formula  space group  system  functional  remark  formation energy [eV]
TaW2MoSe8  P-6m2  neutral Se vacancy (site 1 of 4), 36-atom cell, from the pure elements  r2SCAN-L  doubtful: it includes the strain energy of another functional's geometry  3.0
Ba2CuN2  I4/mmm  neutral Cu vacancy, 25-atom cell, from the pure elements  GGA-PBEsol  -  2.7
NiAs-type aluminum monophosphide  -  neutral Al antisite on the P site (AlP), 72-atom cell, P-rich  r²SCAN  doubtful  3.4
CaLa2Ru intermetallic  No. 12  neutral H interstitial (H_i), 24-atom cell, from the pure elements  PET-OMat-S (machine-learned potential)  -  -0.6
Sc2HfInC  P4/mmm  neutral In-on-Sc antisite, 30-atom cell, from the pure elements  PET-OMAD-S (machine-learned potential)  -  2.3
magnesium hafnium tantalum nitride Mg3Hf2TaN6  No. 12  neutral Hf vacancy (VHf), 36-atom cell, from the pure elements  GGA-PBEsol  -  5.9
In3AlN2As2  Pm  neutral As-on-Al antisite (4-fold site), 32-atom cell, from the pure elements  HSE  doubtful: it includes the strain energy of another functional's geometry  2.3
palladium nickel silicide Pd3NiSi4  No. 6  neutral Si vacancy (VSi) (site 3 of 4), 32-atom cell, from the pure elements  GGA-PBEsol  -  1.1